First-principles data

According to DD-RSH-CAM, gallium replacing magnesium (Ga_Mg) in magnesium oxide MgO has a nearest-neighbour distance dNN of Ga (neighbour: O), charge +1 of 2.01 Å, a Δr(Ga) from the lattice site, q = +1 of 0.00 Å, a nearest-neighbour distance dNN of Ga (neighbour: O), charge -1 of 2.31 Å and a Δr(Ga) from the lattice site, q = -1 of 0.00 Å. According to hybrid DFT (HSE06), gallium replacing zirconium (Ga_Zr) in hafnium zirconium oxide HfZrO4 in P-1, triclinic (ordered alloy) has a nearest-neighbour distance dNN of Ga (neighbour: O), charge +1 of 1.92 Å, a Δr(Ga) from the lattice site, q = +1 of 0.20 Å, a nearest-neighbour distance dNN of Ga (neighbour: O), charge -1 of 1.93 Å, a Δr(Ga) from the lattice site, q = -1 of 0.17 Å, a nearest-neighbour distance dNN of Ga (neighbour: O), charge -3 of 2.09 Å and a Δr(Ga) from the lattice site, q = -3 of 0.16 Å. At the DFT (r2SCAN) level, gallium replacing magnesium (Ga_Mg) in normal spinel MgAl2O4 (remark: this charge state isn't settled) shows a nearest-neighbour distance dNN of Ga (neighbour: O), charge 0 of 2.01 Å and a Δr(Ga) from the lattice site, q = 0 of 0.00 Å. At the hybrid DFT (HSE06) level, gallium replacing silicon (Ga_Si) in sinoite (Si2ON2) shows a nearest-neighbour distance dNN of Ga (neighbour: O), charge +1 of 1.75 Å, a Δr(Ga) from the lattice site, q = +1 of 0.16 Å, a nearest-neighbour distance dNN of Ga (neighbour: O), charge 0 of 1.78 Å, a Δr(Ga) from the lattice site, q = 0 of 0.17 Å, a nearest-neighbour distance dNN of Ga (neighbour: O), charge -1 of 1.81 Å and a Δr(Ga) from the lattice site, q = -1 of 0.07 Å. According to DD-RSH-CAM, Ga on Te's site in α-TeO2 in P41212 (remark: this charge state isn't settled) has a nearest-neighbour distance dNN of Ga (neighbour: O), charge -1 of 1.80 Å, a Δr(Ga) from the lattice site, q = -1 of 0.46 Å, a nearest-neighbour distance dNN of Ga (neighbour: O), charge -3 of 1.79 Å and a Δr(Ga) from the lattice site, q = -3 of 0.59 Å. At the hybrid DFT (HSE06) level, gallium replacing germanium (Ga_Ge) in rutile GeO2 in P42/mnm, tetragonal shows a nearest-neighbour distance dNN of Ga (neighbour: O), charge 0 of 1.88 Å, a Δr(Ga) from the lattice site, q = 0 of 0.11 Å, a nearest-neighbour distance dNN of Ga (neighbour: O), charge -1 of 1.94 Å and a Δr(Ga) from the lattice site, q = -1 of 0.00 Å. At the DFT (r2SCAN) level, gallium replacing copper (Ga_Cu) in copper oxide Cu2O in Pn-3m, cubic shows a nearest-neighbour distance dNN of Ga (neighbour: O), charge +2 of 1.88 Å, a Δr(Ga) from the lattice site, q = +2 of 0.74 Å, a nearest-neighbour distance dNN of Ga (neighbour: O), charge +1 of 1.93 Å, a Δr(Ga) from the lattice site, q = +1 of 0.74 Å, a nearest-neighbour distance dNN of Ga (neighbour: O), charge 0 of 2.03 Å and a Δr(Ga) from the lattice site, q = 0 of 0.73 Å.